Simulation summary

formula & case & method & remark & result \\
\hline
CH$_2$CHCHCH$_2$ on Ir(100) & - & rev-vdW-DF2 & this method missed its lab check & ΔE$_{ads}$ (negative for stable adsorption) -3.05 eV; formation energy (reference species: CH$_4$(g), H$_2$(g)) 1.72 eV \\
CH3OH adsorbed on Ru(0001) precovered with 1.3 hfac per nm² & 1.59 nm² cell, hfac: hexafluoroacetylacetonate & rev-vdW-DF2 & this method missed its lab check on clean surfaces & ΔE$_{ads}$ (negative for stable adsorption) -1.19 eV \\
CH4 adsorbed on fluorinated bixbyite Y2O3(111), with 9.3 F per nm² & coverage 0.52 per nm², intact & ωB97M-V//r2SCAN+rVV10 & not checked against measurements; one of several forms of this termination & binding energy to the surface (negative if bound) -0.20 eV \\
atomic I adsorbed on Si-terminated PtSi(011) (axes b < a < c) precovered with 4.4 PF$_3$ per nm² & supercell area of 1.58 nm² & RPBE//rev-vdW-DF2 & the same calculation in rev-vdW-DF2 missed its lab check on clean surfaces; the layer rearranges into a lower form than its reference; an adsorbed state may be short-lived; the search may have missed a lower arrangement of the layer & ΔE$_{ads}$ (negative for stable adsorption) -1.38 eV; coverage-induced change in adsorption energy from the clean surface (positive if weaker) 0.94 eV \\
Rh(EtCp)(CO)2 adsorbed on Rh(111) precovered with 5.7 NH per nm² & 1.57 nm² cell & r2SCAN+rVV10//rev-vdW-DF2 & the same calculation in rev-vdW-DF2 missed its lab check on clean surfaces; the slab's lower magnetic state isn't used & ΔE$_{ads}$ (negative for stable adsorption) -3.00 eV \\
acetic acid adsorbed on GaN(0001), with three F for every four top Ga atoms & coverage 0.95 per nm², intact & rev-vdW-DF2//r2SCAN+rVV10 & not checked against measurements; the slab has an unscreened polarization field; a bond of the surface opens & binding energy to the surface (negative if bound) -1.89 eV \\
F$_2$-adsorbed slab of hydroxylated β-Ga$_2$O$_3$(010) with 5.8 terminal OH and 5.8 bridging OH per nm² & adsorbed without dissociation, 0.73/nm² & RPBE-D3//r2SCAN+rVV10 & not checked against measurements; partly dissociated, with a bond stretched by over 18%; at best metastable, as a reacted form is lower in r2SCAN+rVV10 & binding energy to the surface (negative if bound) -0.49 eV \\
CoCp2 adsorbed on 4H-SiC(0001), with one H on each top Si atom & adsorbed without dissociation, 1.02/nm² & r2SCAN+rVV10 & not checked against measurements; the gap nearly closes, so it's sensitive to the cell and method & binding energy to the surface (negative if bound) -0.38 eV \\
PF$_3$-precovered Mo(110) (3.6 PF$_3$ per nm²) with adsorbed HI & supercell area of 1.12 nm² & r2SCAN+rVV10//rev-vdW-DF2 & the same calculation in rev-vdW-DF2 missed its lab check on clean surfaces & ΔE$_{ads}$ (negative for stable adsorption) -1.11 eV \\
C5H5N/bare NiO(100) & adsorbed without dissociation, 0.73/nm² & HSE06-D3//r2SCAN+rVV10 & not checked against measurements; no Hubbard U & binding energy to the surface (negative if bound) -1.15 eV \\
Cl$_2$ on pristine cubic (bixbyite) In$_2$O$_3$(111) & adsorbed without dissociation, 0.56/nm² & r2SCAN+rVV10 & not checked against measurements; at best metastable, as a reacted form is lower in r2SCAN+rVV10 & binding energy to the surface (negative if bound) -0.67 eV \\
SiMe3(NMe2) adsorbed on hydroxylated α-Al2O3(0001), with 5.1 terminal OH and 5.1 bridging OH per nm² & adsorbed without dissociation, 0.73/nm² & HSE06-D3//r2SCAN+rVV10 & not checked against measurements; a bond of the surface opens & binding energy to the surface (negative if bound) -0.84 eV \\